Calculated properties

[GGA-PBE] Ag3S8 in R-3: formation energy from the elements = 0.08 eV atom⁻¹
[r²SCAN, on the structure from HSE06, of the electrons alone, at long wavelengths] Sr9P5N12 in C2/m: n_r2SCAN = 2.252, birefringence calculated with r²SCAN = 0.104
[r²SCAN+rVV10] CsPbSb in Imm2: cell volume per atom = 40.8 Å³ per atom
[PBE+U] MnPa2O6 in C2/c: highest magnetic moment on any atom = 4.36 Bohr magnetons, saturation magnetisation μ_0M_s = 0.00 T, energy advantage of parallel spin alignment over the best alternative arrangement = -2 meV per magnetic atom
[r²SCAN+U] olivine-type LiCoAsO4: highest magnetic moment on any atom = 2.62 Bohr magnetons, saturation magnetisation μ_0M_s = 0.00 T, energy advantage of parallel spin alignment over the best alternative arrangement = -12 meV per magnetic atom
[HSEsol] Tl2CdSiSe4 in I-42m: calculated minimum direct band gap = 1.14 eV, D_calc = 6.85 g/cm3, energy above the lowest-energy combination of other phases = 2 meV atom⁻¹
[r²SCAN] Pt5In4Al6 in I4/mmm: cell volume per atom = 19.0 Å³ per atom
[r²SCAN] Ra2ScUO6 in Fm-3m: formation energy from the elements = -3.52 eV atom⁻¹